Simulation summary

1. Ca4BiI5 (C2/m): r²SCAN+rVV10 effective electron mass in the b direction 0.30 m0, electron effective mass along c 0.38 m0, electron effective mass perpendicular to the bc plane 2.4 m0
2. C15H14N2O3 (C2/c): r²SCAN+rVV10 effective mass of electrons at an angle of 12° to [10−1] 1.4 m0, effective mass of electrons at an angle of 18° to [101] 3.4 m0, effective electron mass in the b direction 7.7 m0
3. ZrHI3 (Ima2): r²SCAN+rVV10 electron effective mass along c 0.96 m0, electron mass parallel to the a-axis 3.7 m0, effective electron mass in the b direction 5.7 m0
4. Ag5ScF8 (I-4): r2SCAN meta-GGA in-plane electron effective mass m*ab 0.52 m0, electron effective mass along c 0.47 m0
5. Ag₃(AsF₆)Cl₂ (No. 12): r2SCAN meta-GGA effective mass of electrons at an angle of 24° to [101] 0.43 m0, effective electron mass in the b direction 0.51 m0, effective mass of electrons at an angle of 28° to [10−1] 0.64 m0
6. C₅H₄N₂O₂ (No. 62): r²SCAN+rVV10 effective electron mass in the b direction 1.9 m0, electron mass parallel to the a-axis 2.1 m0, electron effective mass along c 2.4 m0
7. Cs3InCl4 (Cmcm): r²SCAN+rVV10 effective electron mass in the b direction 0.55 m0, electron effective mass along c 1.1 m0, electron mass parallel to the a-axis 1.1 m0
8. MnCr(PO4)2 (P1): r²SCAN+U effective mass of electrons at an angle of 2° to [11−1] 1.3 m0, effective mass of electrons at an angle of 10° to [1−1−1] 8.6 m0, effective mass of electrons at an angle of 10° to [1−11] 27 m0
9. Pb(PF6)Br (P1): r2SCAN meta-GGA effective mass of electrons at an angle of 3° to [1−10] 0.72 m0, effective mass of electrons at an angle of 4° to [110] 1.1 m0, electron effective mass at 4° from the normal to the ab plane 12 m0
10. Rb₃CrPu₂Se₆ (No. 12): r²SCAN+rVV10 effective electron mass in the b direction 1.7 m0, electron mass parallel to the a-axis 1.9 m0, me* (⊥ ab) 9.2 m0
11. Li₂Al₂SeS₃ (No. 5): r2SCAN meta-GGA effective electron mass in the b direction 0.40 m0, electron effective mass along c 0.41 m0, electron effective mass perpendicular to the bc plane 0.49 m0
12. Ba₃Fe₂Ge₄O₁₄ (No. 5): r²SCAN+U electron effective mass along c 16 m0, effective electron mass in the b direction 48 m0
13. C₁₀H₁₀O₅Pb (No. 2): r²SCAN+rVV10 effective mass of electrons at an angle of 16° to [110] 1.2 m0, electron effective mass at 15° from the normal to the ab plane 2.1 m0, effective mass of electrons at an angle of 17° to [1−10] 2.4 m0
14. K₂Pb₂Te₂Se (No. 12): r²SCAN+rVV10 electron m* at 11° relative to the c axis 0.22 m0, electron mass in a direction 11° away from the perpendicular to the b–c plane 0.83 m0, effective electron mass in the b direction 2.1 m0
15. CaHg(CO₃)₂ (No. 148): r2SCAN meta-GGA in-plane electron effective mass m*ab 0.68 m0, electron effective mass along c 5.1 m0
16. MgCdPdO₄ (No. 74): r2SCAN meta-GGA electron mass parallel to the a-axis 0.59 m0, electron effective mass along c 0.67 m0, effective electron mass in the b direction 0.72 m0